Calculated properties

Crystal; Symmetry; System; Theory; Remark; Minimum hydrogen ion kinetic energy to reach the recoil threshold for any stable defect [eV]; Minimum helium ion kinetic energy to reach the recoil threshold for any stable defect [eV]; Minimum boron ion kinetic energy to reach the recoil threshold for any stable defect [eV]; Minimum fluorine ion kinetic energy to reach the recoil threshold for any stable defect [eV]; Minimum argon ion kinetic energy to reach the recoil threshold for any stable defect [eV]; Minimum arsenic ion kinetic energy to reach the recoil threshold for any stable defect [eV]
cubic AlSb; F-43m; Al recoil, T = 0 K, N = 144 atoms, CN = 4 (Sb), PKA direction [-1 1 0.2], 43° off the PKA→Sb bond vector, impact parameter b = 0.6 Å to Al 4.3 Å ahead; r2SCAN molecular dynamics; "not checked against measurements; from the kinematics of one head-on collision with a free atom"; 68.6; 21.2; 11.7; 9.82; 9.89; 12.2